Simulation summary

Within r²SCAN + SOC + Boltzmann transport with a constant mean free path, LuRuB4 (space group Pbam) (r2SCAN structure, axes c < a < b) (remark: the same calculation in r2SCAN missed its lab check) is found to have an ordinary weak-field Hall coefficient at 295 K (negative if electron-like) (field along a) of -5.59 ×10⁻¹⁰ m³/C, an ordinary weak-field Hall coefficient at 295 K (negative if electron-like) (field along b) of -7.05 ×10⁻¹⁰ m³/C, an ordinary weak-field Hall coefficient at 295 K (negative if electron-like) (field along c) of -5.67 ×10⁻¹⁰ m³/C and an ordinary weak-field Hall coefficient at 295 K (negative if electron-like) (averaged over directions) of -6.10 ×10⁻¹⁰ m³/C. Within binary-encounter-Bethe (BEB) theory on Hartree-Fock orbitals with an ωB97M-V threshold, gaseous LuF (name: lutetium monofluoride) (remark: not checked against measurements; Hartree-Fock's electronic state may differ from DFT's) is found to have a peak total electron-impact ionization cross section of 5.61 Å² and an electron energy at the peak of the ionization cross section of 71 eV. Within RPBE//rev-vdW-DF2, Ni(iPr-dad)2 adsorbed on Al/Ni-terminated NiAl(110) precovered with 12.2 Al per nm² (1.64 nm² cell, iPr-dad: 1,4-diisopropyl-1,4-diazabutadiene) (remark: the same calculation in rev-vdW-DF2 missed its lab check on clean surfaces) is found to have an adsorption energy (negative if bound) of 0.41 eV. Within RPBE, a single Ir adatom on the Rh(111) surface (unreacted with the surface) (remark: the same calculation in r2SCAN+rVV10 missed its lab check) is found to have a binding energy against the free atom (positive if bound) of 4.45 eV. Within DFT-HSE06, Zr_In-V_In in bixbyite indium sesquioxide (space group Ia-3) (in the lowest form on its migration path) (remark: a rival form or path lies close; not checked against measurements) is found to have a lowest principal value of the elastic dipole (positive if it expands the crystal) (charge -2, Fermi level at the valence band top) of 3.9 eV, a middle principal value of the elastic dipole (positive if it expands the crystal) (charge -2, Fermi level at the valence band top) of 5.0 eV and a highest principal value of the elastic dipole (positive if it expands the crystal) (charge -2, Fermi level at the valence band top) of 9.4 eV. Y3Os (space group Pnma) (r2SCAN structure, axes c < a < b) was studied in LAK + Boltzmann transport with a constant relaxation time (remark: the same calculation in r2SCAN missed its lab check on Hall coefficients for a constant mean free path), where its ordinary weak-field Hall coefficient at 295 K (negative if electron-like) (field along a) equals -3.23 ×10⁻¹⁰ m³/C, its ordinary weak-field Hall coefficient at 295 K (negative if electron-like) (field along b) equals -10.8 ×10⁻¹⁰ m³/C, its ordinary weak-field Hall coefficient at 295 K (negative if electron-like) (field along c) equals -0.946 ×10⁻¹⁰ m³/C and its ordinary weak-field Hall coefficient at 295 K (negative if electron-like) (averaged over directions) equals -5.01 ×10⁻¹⁰ m³/C. splitting of Si(OSiH3)(OH)2–CH3 (a cluster mimicking low-k organosilica) at the Si–C bond by HF under aqueous conditions (3 further explicit waters, etchant at 1 mol/L, associative path) was studied in LC-ωPBE-D3(BJ)/SMD//B3LYP-D4 (remark: this method missed its lab check; the change with temperature is unreliable), where its log10 of the Eyring rate per bond in s⁻¹ (80 °C, 1 mol/L of etchant) equals -12.9. the sublimation Ga2(NEt2)2(tBu)2H2(s) → Ga2(NEt2)2(tBu)2H2(g) (molecular crystal, space group P21/c, 2 formula units per primitive cell) was studied in r²SCAN-D4//rev-vdW-DF2 (remark: the same calculation in rev-vdW-DF2 missed its lab check on differences between like compounds), where its static sublimation energy (no vibrations) equals 106.2 kJ/mol, its sublimation enthalpy at 298 K (estimated as the static energy minus 2RT) equals 101.2 kJ/mol and its D4 dispersion part of the static sublimation energy equals 75.9 kJ/mol. the isolated neutral C–Zn diatomic system (lowest electronic state found, relative to the separate atoms) was studied in scalar-relativistic r²SCAN (remark: not checked against measurements), where its interaction energy (1.5 Å apart) equals 0.614 eV, its interaction energy (1.6 Å apart) equals -0.457 eV and its interaction energy (1.8 Å apart) equals -1.359 eV. Within r²SCAN+rVV10//rev-vdW-DF2, CCCHCC on Al/Rh-terminated RhAl(110) (remark: the same calculation in rev-vdW-DF2 missed its lab check) is found to have a formation energy (against CH4(g) and H2(g)) of 9.04 eV. The C_O defect in WO3 (tungstic oxide) (space group P2_1/c) (on the 4e site with 2 W neighbours at a mean 1.97 Å) was studied in DFT-HSE06 (remark: not converged with the cell's size; a lower state may be missing; an unsure finite-size correction), where its zero phonon line (hole capture at charge +5) equals 2.62 eV, its relaxation energy (hole capture at charge +5) equals 0.63 eV, its mean phonon energy (hole capture at charge +5) equals 75 meV, its classical barrier to nonradiative capture (hole capture at charge +5) equals 1.55 eV, its emission peak if radiative (hole capture at charge +5) equals 1.98 eV and its emission width at 300 K (hole capture at charge +5) equals 0.54 eV. Within detailed balance with unit sticking on RPBE//rev-vdW-DF2, CH3CCH on the (111) surface of iridium (remark: the same calculation in rev-vdW-DF2 missed its lab check on binding energies) is found to have a log10 of the desorption rate constant in s⁻¹ (200 °C) of -3.9, a log10 of the desorption rate constant in s⁻¹ (300 °C) of -0.2 and a log10 of the desorption rate constant in s⁻¹ (400 °C) of 2.4. Within r²SCAN with semicore states, an O atom (bonded to 2 In and 2 Zn at 1.97 to 2.32 Å) in non-crystalline In–Ga–Zn oxide with [In]:[Ga]:[Zn] = 2:1:1 (defect-free, quenched sample 3) (remark: such values missed their lab check; a learned potential made the glass) is found to have a quadrupole coupling C_Q of ¹⁷O of 1.25 MHz. The nearest metal to an H on metal at an O vacancy holding one H (charge -1; with two electrons trapped on metals) in non-crystalline In–Ga–Zn oxide with [In]:[Ga]:[Zn] = 4:1:1 was studied in HSE06 on r²SCAN geometries (remark: such values missed their lab check, which had only other elements; a learned potential made the glass; most sites may ionize in a larger cell; some sites include a lasting rearrangement of the glass; most sites are probably less stable than at charge +1), where its size of the quadrupole coupling C_Q of ¹¹⁵In (mean over 4 sites where that is In) equals 240 MHz, its size of the quadrupole coupling C_Q of ¹¹⁵In (lowest of 4 sites where that is In) equals 117 MHz, its size of the quadrupole coupling C_Q of ¹¹⁵In (highest of 4 sites where that is In) equals 407 MHz and its scatter (1σ) of the size of the quadrupole coupling C_Q of ¹¹⁵In (over 4 sites where that is In) equals 126 MHz. Within r²SCAN-D4//ωB97X-D3(BJ), the gas-phase dissociative electron attachment e⁻ + La(tBu)Cl2 → La(tBu)Cl⁻ (rearranged) + Cl (remark: not checked against measurements) is found to have a thermochemical threshold energy at 0 K of 4.62 eV. an adlayer of Cp on Mo(110) (1.75 nm² cell) was studied in optB88-vdW//rev-vdW-DF2 (remark: not checked against measurements), where its mean formation energy per adsorbate (0.6 per nm², against CH4(g) and H2(g)) equals 3.56 eV, its mean formation energy per adsorbate (1.1 per nm², against CH4(g) and H2(g)) equals 3.58 eV, its mean formation energy per adsorbate (1.7 per nm², against CH4(g) and H2(g)) equals 3.63 eV, its mean formation energy per adsorbate (2.3 per nm², against CH4(g) and H2(g)) equals 3.68 eV, its mean formation energy per adsorbate (2.9 per nm², against CH4(g) and H2(g)) equals 3.75 eV and its mean formation energy per adsorbate (3.4 per nm², against CH4(g) and H2(g)) equals 3.97 eV.